DFT results

LiInCu4 in F-43m | HSE06 | heat of formation -0.11 eV per atom
CN in Pnnm | HSE06 | calculated lowest direct bandgap 6.126 eV
Zn3GaO4 in I-42m | r2SCAN | basal-plane ρe-ph at 300 K 18.26 μΩ-cm | phonon-limited electrical resistivity ρc at 300 K 19.12 μΩ-cm | dimensionless electron–phonon coupling λel-ph 0.300 | electron mean free path at 300 K 14.91 nm
Ga7PSb6 in I-4m2 | HSE06 | me* 0.05 m_e